PET-OMAD-S (machine-learned potential) predicts that Ru2IrAg (#25) (biaxially strained by -1% in the (001) plane) has an energy relative to the unstrained structure of 4.005 meV/atom and a ⟨σ_∥⟩ (tension positive) of -4.626 GPa.
Tersoff (force field) gives 3C-SiC (F-43m) (-0.5% biaxial strain in the (001) plane) an energy relative to the unstrained structure of 0.682 meV/atom and a ⟨σ_∥⟩ (tension positive) of -2.122 GPa.
DFT-PBEsol predicts that HgGaAlO4 (#160) (+4.5% shear deformation between [11-20] and [0001]) (remark: doubtful: the cells may differ in a second way, such as a distortion that only some of them made, so their differences needn't come from the stated change) has an energy relative to the unstrained structure of 1.384 meV/atom and a τ of 1.637 GPa.
PET-OMAD-S (machine-learned potential) predicts that Sr3Ru2O5Br2 (#139) (biaxially strained by -3% in the (001) plane) has an energy relative to the unstrained structure of 10.42 meV/atom and a ⟨σ_∥⟩ (tension positive) of -4.247 GPa.
PET-OMAD-S (machine-learned potential) gives Ni3Sb (Pmmn) (+2% uniaxial strain along [001], other dimensions held) an energy relative to the unstrained structure of 3.572 meV/atom and a tension-positive uniaxial stress of 4.476 GPa.
r²SCAN+rVV10 gives Ca2ScVO6 (#87) (biaxially strained by +1% in the (001) plane) an energy relative to the unstrained structure of 2.095 meV/atom and a ⟨σ_∥⟩ (tension positive) of 2.915 GPa.
PET-OMat-S (machine-learned potential) predicts that MnFeGe (P63/mmc) (+4.5% shear strain between [1-100] and [0001]) has an energy relative to the unstrained structure of -10.66 meV/atom and a τ of 1.672 GPa.
DFT-PBE predicts that a nanosheet of BiSbSeTe2 (biaxial in-plane strain ε = +0.5%) has an energy relative to the unstrained structure of 0.336 meV/atom and a mean in-plane 2D stress (positive = tensile) of 0.367 N/m.
SevenNet-0+D3(BJ) (machine-learned potential) predicts that In2GaAlO6 (#187) (uniaxially strained by +0.75% along [0001]) has an energy relative to the unstrained structure of 0.382 meV/atom and a tension-positive uniaxial stress of 1.432 GPa.
PET-OMat-S+D3(BJ) (machine-learned potential) gives lithium metagermanate (#36) (biaxially strained by +0.5% in the (010) plane) an energy relative to the unstrained structure of 0.241 meV/atom and a ⟨σ_∥⟩ (tension positive) of 0.728 GPa.
PET-OMAD-S (machine-learned potential) predicts that GeSi3O8 (#143) (biaxially strained by -0.5% in the (0001) plane) has an energy relative to the unstrained structure of 0.152 meV/atom and a ⟨σ_∥⟩ (tension positive) of -0.302 GPa.
MACE-MPA-0 (machine-learned potential) gives GaAlO3 (#31) (biaxially strained by -0.5% in the (001) plane) an energy relative to the unstrained structure of 0.336 meV/atom and a ⟨σ_∥⟩ (tension positive) of -0.719 GPa.
PBE+D3 gives zinc-blende GaSb (F-43m) (-0.8% uniaxial strain along [001]) an energy relative to the unstrained structure of 0.275 meV/atom and a tension-positive uniaxial stress of -0.393 GPa.
PBE+D3(BJ) predicts that W4Se5S3 (#8) (biaxially strained by -2.4% in the (100) plane) has an energy relative to the unstrained structure of 18.44 meV/atom and a ⟨σ_∥⟩ (tension positive) of -6.765 GPa.
GFN1-xTB (tight binding) gives WMoS4 (P-3m1) (+1.5% biaxial strain in the (0001) plane) an energy relative to the unstrained structure of 5.056 meV/atom and a ⟨σ_∥⟩ (tension positive) of 3.042 GPa.
PET-OMAD-S (machine-learned potential) gives Ge2Bi2Te5 (#8) (biaxially strained by +2% in the (010) plane) an energy relative to the unstrained structure of 5.482 meV/atom and a ⟨σ_∥⟩ (tension positive) of 1.335 GPa.
DFT-PBE gives lutetium tantalate (#13) (+1.5% strain along [100], no Poisson relaxation) an energy relative to the unstrained structure of 2.136 meV/atom and a tension-positive uniaxial stress of 4.001 GPa.
DFT-PBEsol gives HfGeO4 (I41/a) (+6.75% shear strain between [100] and [001]) an energy relative to the unstrained structure of 11.69 meV/atom and a τ of 5.338 GPa.
PET-MAD-S 1.6 (machine-learned potential) predicts that Sn2Ge3Si3 (#8) (uniaxially strained by +0.5% along [100]) has an energy relative to the unstrained structure of 0.192 meV/atom and a tension-positive uniaxial stress of 0.521 GPa.
LAK predicts that PbGeSSe (#26) (biaxially strained by -1.5% in the (010) plane) (remark: doubtful: it relaxed to a cell whose proportions differ from the given one's by over 8%) has an energy relative to the unstrained structure of 1.759 meV/atom and a ⟨σ_∥⟩ (tension positive) of -0.666 GPa.
non-SCC DFTB (tight binding) gives high quartz (silica) ((10-10) biaxial strain, ε_∥ = +2%, ε_⊥ = 0) an energy relative to the unstrained structure of 10.82 meV/atom and a ⟨σ_∥⟩ (tension positive) of 6.430 GPa.
Stillinger-Weber (force field) gives Cd4HgS5 (#44) (biaxially strained by +1% in the (001) plane) an energy relative to the unstrained structure of 1.713 meV/atom and a ⟨σ_∥⟩ (tension positive) of 1.094 GPa.
DFT-PBE predicts that Mg2TiGeO6 (R3) (+0.8% biaxial strain in the (0001) plane) has an energy relative to the unstrained structure of 1.445 meV/atom and a ⟨σ_∥⟩ (tension positive) of 3.111 GPa.
MACE-MPA-0 (machine-learned potential) gives TaVH (#8) (biaxially strained by +1% in the (001) plane) an energy relative to the unstrained structure of 1.533 meV/atom and a ⟨σ_∥⟩ (tension positive) of 2.140 GPa.